| Formula | Symmetry | Method | Result |
|---|---|---|---|
| Sn5Ge2Si3 | R3m | r2SCAN | elastic stiffness constant C33 120.2 GPa; elastic stiffness constant C44 31.54 GPa; Poisson's ratio from the Hill-averaged bulk and shear moduli 0.265; empirical Vickers hardness estimate 4.662 GPa; longitudinal sound velocity vl (polycrystalline) 4.445 km s⁻¹; polycrystalline transverse sound velocity 2.512 km s⁻¹ |
| MgRh₅ | P-62m | PBEsol | elastic stiffness constant C33 387.8 GPa; elastic stiffness constant C44 83.29 GPa; Drude ħω_p (rms average over x, y and z) 3.253 eV; ab-plane unscreened plasma frequency 3.154 eV; ωp ∥ c 3.443 eV; direction-averaged ρλ 14.25 10⁻¹⁶ Ω m² |
| NbNiSi | P-62m | PBEsol | elastic stiffness constant C33 330.1 GPa; elastic stiffness constant C44 151.3 GPa; Poisson's ratio from the Hill-averaged bulk and shear moduli 0.269; longitudinal sound velocity vl (polycrystalline) 7.088 km s⁻¹; polycrystalline transverse sound velocity 3.984 km s⁻¹; elastic-constant Debye temperature TD 557.1 K |
| In₂La₃Zn | P4/mmm | r2SCAN | elastic stiffness constant C33 66.21 GPa; elastic stiffness constant C44 39.42 GPa; Drude ħω_p (rms average over x, y and z) 3.245 eV; ab-plane unscreened plasma frequency 3.270 eV; ωp ∥ c 3.195 eV; direction-averaged ρλ 23.56 10⁻¹⁶ Ω m² |
| Au₂BaMg₂ | I4/mmm | PBEsol | elastic stiffness constant C33 73.44 GPa; elastic stiffness constant C44 22.21 GPa; Drude ħω_p (rms average over x, y and z) 4.836 eV; ab-plane unscreened plasma frequency 4.878 eV; ωp ∥ c 4.750 eV; direction-averaged ρλ 15.34 10⁻¹⁶ Ω m² |
| Fe2SnGe | P4/mmm | LDA | elastic stiffness constant C33 322.4 GPa; elastic stiffness constant C44 39.31 GPa; Poisson's ratio from the Hill-averaged bulk and shear moduli 0.365; longitudinal sound velocity vl (polycrystalline) 5.287 km s⁻¹; polycrystalline transverse sound velocity 2.440 km s⁻¹; elastic-constant Debye temperature TD 349.3 K |
| MnGaSi | I4/mmm | PBEsol | elastic stiffness constant C33 260.1 GPa; elastic stiffness constant C44 59.30 GPa; Poisson's ratio from the Hill-averaged bulk and shear moduli 0.278; longitudinal sound velocity vl (polycrystalline) 6.318 km s⁻¹; polycrystalline transverse sound velocity 3.503 km s⁻¹; elastic-constant Debye temperature TD 492.2 K |
| InNi₆Sn | P-6m2 | PBEsol | elastic stiffness constant C33 328.4 GPa; elastic stiffness constant C44 61.25 GPa; Poisson's ratio from the Hill-averaged bulk and shear moduli 0.329; longitudinal sound velocity vl (polycrystalline) 5.342 km s⁻¹; polycrystalline transverse sound velocity 2.697 km s⁻¹; elastic-constant Debye temperature TD 388.5 K |